{"compound": "zinc(II) chloride", "space_group": "I4/mcm, tetragonal", "method": "the Bethe-Salpeter equation (on r²SCAN's bands)", "BSE-calculated electron–hole binding energy of the lowest-lying spin-singlet exciton [eV]": 0.896, "splitting between the lowest singlet and the lowest bright exciton [meV]": 0.000, "energy difference ΔE between the first non-dark singlet state and the lowest singlet state [meV]": 0.000, "total oscillator strength density of the lowest-lying bright exciton [per nm³]": 3.33, "first bright exciton's oscillator strength in its most strongly absorbed polarisation [per nm³]": 5.0, "singlet–triplet exchange splitting of the lowest exciton [meV]": 545.1}
{"compound": "ordered Hg0.5Cd0.5S", "space_group": "Pmn21, orthorhombic", "method": "r²SCAN+rVV10", "ΔHf [eV/atom]": -0.5}